{"compound": "SnP2S", "space_group": "Pmn21", "method": "HSE06", "calculated bandgap energy [eV]": 0.27}
{"compound": "YbLu2F8", "space_group": "Cm", "method": "HSE06", "calculated bandgap energy [eV]": 3.29}
{"compound": "Zr3Ni4Sb2As2", "space_group": "I-42m", "method": "HSE06", "calculated bandgap energy [eV]": 0.77}
{"compound": "Zr3V3Si2B", "space_group": "P-62m", "method": "r²SCAN", "calculated bandgap energy [eV]": 0.00}